DFT results

r2SCAN+rVV10 gives WCp2H2 adsorbed on α-cristobalite SiO2(101) with 4.9 single silanols per nm² (coverage 0.61 per nm², intact) a surface deformation energy of 0.31 eV, a deformation energy of the adsorbate of 0.03 eV, an interaction energy of the strained adsorbate and surface in the distortion/interaction analysis of -1.44 eV and an E$_c$^nl contribution to E$_{ads}$ of -0.40 eV. r2SCAN+rVV10 gives GaEt3 adsorbed on Si(100)-(2×1), with one OH and one H on each dimer, and every OH on the same side of the row (coverage 0.85 per nm², intact) a surface deformation energy of 0.10 eV, a deformation energy of the adsorbate of 0.17 eV, an interaction energy of the strained adsorbate and surface in the distortion/interaction analysis of -1.28 eV and an E$_c$^nl contribution to E$_{ads}$ of -0.45 eV. r2SCAN+rVV10 predicts that WCp2H2 adsorbed on hydroxylated α-Al2O3(0001), with 15.3 bridging OH per nm² (coverage 0.73 per nm², intact) has a surface deformation energy of 0.11 eV, a deformation energy of the adsorbate of 0.02 eV, an interaction energy of the strained adsorbate and surface in the distortion/interaction analysis of -1.08 eV and an E$_c$^nl contribution to E$_{ads}$ of -0.50 eV. r2SCAN+rVV10 gives tBuNH2 adsorbed on fluorinated monoclinic HfO2(-111), with 18.3 F per nm² (coverage 0.76 per nm², intact) (remark: the surface is metastable, as it has a lower form; a bond of the surface opens) a surface deformation energy of 1.00 eV, a deformation energy of the adsorbate of 0.11 eV, an interaction energy of the strained adsorbate and surface in the distortion/interaction analysis of -2.65 eV and an E$_c$^nl contribution to E$_{ads}$ of -0.46 eV. r2SCAN+rVV10 predicts that RuO$_4$ adsorbed on the clean TiN(100) surface (coverage 0.86 per nm², intact) (remark: partly dissociated, with a bond stretched by over 18%) has a surface deformation energy of 4.60 eV, a deformation energy of the adsorbate of 10.65 eV, an interaction energy of the strained adsorbate and surface in the distortion/interaction analysis of -24.00 eV, an E$_c$^nl contribution to E$_{ads}$ of -0.42 eV, a change in vibrational zero-point energy (ZPE) due to adsorption of 0.01 eV and a highest adsorbate harmonic frequency of 786 cm-1. r2SCAN+rVV10 predicts that ZnEt2 adsorbed on amorphous Si3N4 with 4.3 NH2 and 4.3 NH per nm² (coverage 0.43 per nm², intact) (remark: one small patch, and a learned potential made the glass; the surface is metastable, as it has a lower form) has a surface deformation energy of 0.25 eV, a deformation energy of the adsorbate of 0.43 eV, an interaction energy of the strained adsorbate and surface in the distortion/interaction analysis of -1.75 eV and an E$_c$^nl contribution to E$_{ads}$ of -0.40 eV. r2SCAN+rVV10 gives SiH3(NMe2) adsorbed on chlorinated rutile TiO2(110), with 2.6 terminal Cl and 2.6 bridging Cl per nm² (coverage 0.87 per nm², intact) (remark: at best metastable, as a reacted form is lower in r2SCAN+rVV10) a surface deformation energy of 0.09 eV, a deformation energy of the adsorbate of 0.06 eV, an interaction energy of the strained adsorbate and surface in the distortion/interaction analysis of -1.10 eV and an E$_c$^nl contribution to E$_{ads}$ of -0.38 eV.